Crystal	Space group	Case	Functional	Remark	Result
amorphous 3:1:2 indium-gallium-zinc oxide	-	In atom (bonded to 5 O; 3.76 Å from the defect) at interstitial H (charge +1; as a hydroxyl; nearest metals In at 2.6 Å, In at 2.6 Å, In at 2.7 Å, In at 3.1 Å and In at 3.3 Å)	LAK on r²SCAN geometries	such values missed their lab check, which had only other elements; a learned potential made the glass; the sign means little, as η is near 1	indium-115 quadrupolar coupling C_Q -115 MHz
aqueous cleavage of the Si-Si bond of SiH2(OH)-SiH2BH3⁻ (a cluster model of boron-doped silicon) by HF2⁻	-	1 M etchant, 3 more waters treated explicitly, associative channel	DLPNO-CCSD(T)/CBS//B3LYP-D4 plus ωB97M-V/SMD solvation	this method missed its lab check; continuum solvation is poor at so high a charge	ΔG‡ at 25 °C (maximum rise in G from the reactants or any prior minimum) 143.0 kJ mol⁻¹; log10 of the pseudo-first-order Eyring rate constant per bond in s⁻¹ at 25 °C and 1 mol/L etchant -12.3
gas-phase DEA reaction GeH2 + e⁻ → GeH⁻ + H	-	-	PBE0-D3(BJ)//ωB97X-D3(BJ)	not checked against measurements	thermochemical threshold at 0 K 1.59 eV
neutral K atom interacting with a neutral Rb atom in vacuum	-	lowest-energy state found, classical scattering from the repulsive branch, as a function of c.m. collision energy	scalar-relativistic MP2	not checked against measurements	diffusion cross section at 100 eV 4.62 Å²; diffusion cross section at 300 eV 2.59 Å²; diffusion cross section at 1000 eV 1.22 Å²
rock-salt MgO	-	Cu interstitial defect, charge state +1	HSE	rough, as an atom is too loosely held to be harmonic	diagonal element of the isotropic on-site force-constant matrix of Cu 15.8 eV/Å²
pseudomorphic Ru on clean TaC(100)	-	2 ML	r²SCAN+rVV10	-	work function 4.63 eV; nearest-neighbour distance between first-layer atoms and substrate C atoms 2.01 Å; Bader charge per atom in the first layer -0.04 e; top-layer spin magnetic moment per atom (Hirshfeld, absolute value) 1.35 Bohr magnetons; surface-layer d-band centre with respect to the Fermi level -1.41 eV
polar orthorhombic (Pca21) ZrO2 with Al on 6.25% of the cation sites and compensating vacancies on 1.56% of the O sites	-	ε = -2% (biaxial), (001) film, Zr30Al2O63 SQS supercell, uniform P reversal along the tetragonal-mediated path	r²SCAN	not checked against measurements	ferroelectric switching barrier 48.4 meV per formula unit; energy of the polarization-reversed state with respect to the starting state, for a fixed dopant arrangement 42.7 meV per formula unit; ferroelectric polarization Ps along c, half of the total reversal 2P_s 48.5 μC cm⁻²
clean RuAl(110)	-	F atom (bonded to Al and Ru of the surface; one of 2 alike) of reacted NF3 (split into N (on Al and Ru) and 3 × F (on Al and Ru)), adsorbed at an areal density of 1.00/nm²	r²SCAN+rVV10	other products may be lower	length of the F-Al bond to the substrate 1.75 Å; length of the F-Ru bond to the substrate 2.37 Å; z − z(top heavy atom of the adsorbate-free surface) 1.5 Å
glassy InGaZnO4	-	O atom (bonded to 1 In, 2 Ga and 1 Zn; 2.65 Å from the defect) at an O vacancy holding two H (charge +2; as one H on metal and a hydroxyl; the missing O was bonded to 3 In and 1 Zn; nearest metals Zn at 1.7 Å, In at 2.2 Å, In at 2.3 Å, In at 2.5 Å and Zn at 3.0 Å)	HSE06 on r²SCAN geometries	such values missed their lab check; a learned potential made the glass	¹⁷O C_Q 1.36 MHz
a Si vacancy near the interface of pseudomorphic Si0.75Ge0.25 on Si(001)	-	3.4 Å into the Si0.75Ge0.25 from interface 1, at a site bonded to 4 Si	HSE	one site in one model; a metastable level; a nearby site is lower; a lower state of another sort isn't counted; this method missed its lab check	-1/-2 CTL with respect to the VBM of Si 0.42 eV; depth of the (-1/-2) transition level below the Si conduction band edge 0.71 eV
W substitution for Ti at the (113) TB of C54 TiSi2	-	substitutional on the Ti sublattice, 1.2 Å from the grain-boundary plane, coverage 1 atom per 0.72 nm², cell with a shortest and c longest	r²SCAN	not checked against measurements	bulk-to-segregation-site energy difference for the solute, substitutional in bulk TiSi2 as reference (negative = exothermic segregation) 0.02 eV
fluorinated m-HfO2(-111) slab with 18.3 F atoms per nm² of surface	-	C atom (bonded to 3 H and Si; one of 2 alike) of intact adsorbed SiMe2(NMe2)2, adsorbed at an areal density of 0.76/nm²	r²SCAN ΔSCF on r²SCAN+rVV10 geometries	its lab check passed, but had no case like this; the surface is metastable, as it has a lower form; a bond of the surface opens	C 1s core-electron binding energy (CEBE) from the adsorbate-free substrate's vacuum level on a scale anchored to one measured line 292.11 eV
rock-salt NZr	Fm-3m	H at the N position	GGA-PBEsol	not checked against measurements	change in defect formation energy at -1.5% volumetric strain under hydrostatic deformation -4 meV; change in defect formation energy at +1.5% volumetric strain under hydrostatic deformation -2 meV; change in defect formation energy at -2% biaxial strain in the (001) plane -59 meV; change in defect formation energy at +2% biaxial strain in the (001) plane -47 meV; formation energy change ΔE_form (uniaxial stress ∥ [100], -1% strain) -9 meV; formation energy change ΔE_form (uniaxial stress ∥ [100], +1% strain) -8 meV
reaction 3 Ir(acac)(CO)2(g) + 5/2 Si2H6(g) → Ir3Si5(s) + 3 CH3C(O)CHCCH2(g) + 3/2 CO2(g) + 9/2 CO(g) + 15/2 H2(g) + 3/2 H2O(g)	-	acac: acetylacetonate	ωB97M-V with measured sublimation enthalpies and rev-vdW-DF2's formation energy of the solid	this method missed its lab check	ΔH_298K for the reaction -0.07 eV
bare rutile TiO2(110)	-	top Ti atom (originally bonded to 5 O) carrying 4 CH3COO (the surface has 4 H on its O atoms), 1.15 nm² cell	r²SCAN+rVV10	a state may be metastable; crowded by its periodic images; sensitive to the slab's thickness	Bader charge on Ti 2.37 e; total Bader charge of the ligands -2.57 e; outward movement of the Ti atom 3.17 Å; shortest bond distance from the Ti atom to the surface 1.78 Å; number of remaining Ti–surface bonds 1
hexagonal Ru	P63/mmc	uniaxial strain εzz, z ⊥ (11-20), εxx = εyy = εxy = 0	r²SCAN	-	volume change at 1.2% tensile strain 1.2 %; volume change at 3% tensile strain 3.0 %; volume change at 6% tensile strain 6.0 %; volume change at 9% tensile strain 9.0 %